Calculated properties

When ordered Ge<sub>0.7</sub>Si<sub>0.3</sub> in R3m is calculated with SevenNet-l3i5 (machine-learned potential) (remark: without LO-TO splitting), the highest zone-center phonon frequency is 417 cm⁻¹. When CoRh in R-3m is calculated with PW91 (remark: not the ground state; doubtful: it includes the strain energy of another functional's geometry), the energy relative to the Cmmm structure is -138.8 meV/atom. When Mg2Hg2SeTe3 in Pm is calculated with SevenNet-0 (machine-learned potential), the bulk modulus is 37 GPa. When SnZrHfS<sub>6</sub> in P3m1 ((0001) plane strained biaxially by -1%) is calculated with PBE+D3(BJ), the lattice constant a is 3.595 Å, the lattice constant c is 17.36 Å, the density is 4.962 g/cm³, the mean distance to the nearest neighbour is 2.549 Å, the shortest distance from Zr to its first shell of neighbours is 2.549 Å and the longest distance from Zr to its first shell of neighbours is 2.550 Å. When LaZnKH<sub>6</sub> in P3m1 is calculated with HSE06@PBE, the calculated smallest direct gap is 3.113 eV. When BiScLi<sub>2</sub>S<sub>4</sub> in C2/m is calculated with vdW-DF, the formation energy is -1.4 eV per atom. When In<sub>2</sub>AuCu<sub>2</sub> in P3m1 ((10-10) plane strained biaxially by +1%) is calculated with PBEsol, the volume is 18 Å³ per atom. We ran rVV10 on AuSb<sub>2</sub>GaTe<sub>5</sub> in P-3m1 (under +1.5% shear between [0001] and [1-100]) and found that its mean distance to the nearest neighbour is 3.004 Å, its shortest distance from Te to its first shell of neighbours is 2.916 Å and its longest distance from Te to its first shell of neighbours is 3.238 Å.